First-principles data

vdW-DF3-opt2 predicts that PbIF (P4/nmm) has an enthalpy of formation of -1.57 eV atom⁻¹.
r²SCAN+D4 predicts that F16GeMoO2Si2Te3 (#5) has an enthalpy of formation of -2.55 eV atom⁻¹.
r²SCAN+rVV10 predicts that Ag2RbTaTe4 (#121) has an enthalpy of formation of -0.34 eV atom⁻¹.
r²SCAN predicts that Sr2SnGeS4 (Cm) has an enthalpy of formation of -1.41 eV atom⁻¹.